Q: What does r²SCAN+U+rVV10 give for BiGaO₃ (Pca2₁, #29)?
A: The magnetic moment is 0.00 μB per atom.

Task: estimate the r2SCAN result for Ba₂TiO₄ (barium orthotitanate) (I4/mmm, #139).
Answer: magnetic moment 0.00 μB per atom